{"formula": "MgCd2SnO4", "sg": "Amm2", "case": "-1% uniaxial strain along [010]", "xc": "MACE-MPA-0+D3(BJ) (machine-learned potential)", "remark": "doubtful: it relaxed to a cell whose proportions differ from the given one's by over 8%", "strain-induced change in total energy [meV/atom]": 0.254, "σ (uniaxial, tension positive) [GPa]": -0.564}
{"formula": "TaNbO5 (tantalum niobium oxide)", "sg": "Pmm2, no. 25", "case": "-1% equibiaxial strain in (001)", "xc": "DFT (PBE)", "cell volume per atom [Å³ per atom]": 12.5}